Simulation summary

Compound; Space group; Case; Theory; Atomic volume [Å³ per atom]
Ge2BiNbO6; R3; -; r²SCAN+rVV10; 16
tetragonal CHN; I4mm; at 2 GPa; vdW-DF-cx; 11